Computed values

m-HfO₂ (100) slab in vacuum (P21/c, 8 cation layers), bare | r2SCAN+rVV10 (remark: not checked against measurements) | tensile surface stress along the 5.18 Å in-plane lattice vector (compression negative): 0.78 N/m | surface stress f_⊥ (perpendicular to the 5.18 Å cell edge, positive for tension): -0.32 N/m | magnitude of the shear component of the surface stress along the 5.18 Å axis: 0.01 N/m
nonpolar o-phase (Pbcn) ZrO₂ (100) film with 6 layers of metal ions and vacuum on both sides, indexed on a 5.0 × 5.6 × 5.2 Å cell, with 1 H2O taken up on each face per 29 Å² cell | r2SCAN+rVV10 (remark: not checked against measurements; the Pbcn crystal isn't quite a minimum) | tensile surface stress along the 5.18 Å in-plane lattice vector (compression negative): 1.70 N/m | surface stress f_⊥ (perpendicular to the 5.18 Å cell edge, positive for tension): 8.26 N/m | magnitude of the shear component of the surface stress along the 5.18 Å axis: 1.76 N/m